Simulation summary

Within r2SCAN+rVV10, In2 Sb1 Se5 (space group C2/m) is found to have a theoretical density of 5.97 g/cm3, a decomposition energy (negative if stable) of 11 meV per atom and a crystal binding energy relative to isolated atoms of 3.21 eV atom⁻¹.

Within r2SCAN+rVV10, SbAsTe2Se (space group Pnma) is found to have a theoretical density of 5.88 g/cm3, a decomposition energy (negative if stable) of 17 meV per atom and a crystal binding energy relative to isolated atoms of 2.82 eV atom⁻¹.